Computed values

At the r²SCAN level, La2Sr2S3OCl2 (Pm) shows a formation energy from the elements of -2.58 eV/atom.